Compound; Symmetry; Functional; Remark; E_form [eV per atom]
tetragonal Au2MoZr3; No. 123; mBEEF; doubtful: it includes the strain energy of another functional's geometry; -0.5
hexagonal Au2Ta; No. 191; DFT-PBEsol; -; -0.1
orthorhombic Ag2CsBr3; No. 71; DFT-PBEsol; -; -0.9
cubic Rb3OI; No. 221; DFT (LDA); -; -1.5
cubic NiRhTi6; No. 200; DFT-r2SCAN; -; -0.3
triclinic NbTa3Sb4O4; No. 1; WC; -; -1.2
monoclinic Hg2Pb4Se4TeS; No. 8; PET-MAD-S 1.6 (machine-learned potential); -; -0.4
monoclinic LiSeSbS; No. 6; DFT-HSE06; -; -0.7
hexagonal Ga2CuNaO4; No. 187; mBEEF; -; -1.6
Sc2GeO5; Cmc21; DFT-r2SCAN; -; -3.0
hexagonal CuMgP; No. 186; DFT-PBEsol; -; -0.4
PtPd3; P-6m2; MS0; -; 0.0
cubic Sn2Rh; No. 225; DFT (LDA); -; -0.5
rhombohedral AlCuCaBa; No. 160; PET-OMat-S (machine-learned potential); -; -0.1
tetragonal Rh2SrB2N; No. 139; SevenNet-0 (machine-learned potential); -; -0.7
rhombohedral W3V2; No. 166; MACE-MPA-0 (machine-learned potential); -; -0.1
rhombohedral SnCdPb2Se4; No. 166; DFT-r2SCAN; -; -0.6
Zr8Ni3Ge; P422; DFT-PBEsol; -; -0.4
tetragonal Al4Hg3InZn4; No. 107; optPBE-vdW; -; 0.1
Mo2Ru3Al; P4/mmm; optB88-vdW; doubtful: it includes the strain energy of another functional's geometry; -0.2
trigonal Cu2ScBaGe2; No. 164; DFT-r2SCAN; -; -0.6
tetragonal Ag2Au4Y; No. 139; DFT-PBEsol; -; -0.4
orthorhombic PdCa2Si; No. 38; LAK; -; -0.5
tetragonal CoMnEuP2; No. 119; DFT-r2SCAN; doubtful: it relaxed to a cell whose proportions differ from the given one's by over 8%; -0.9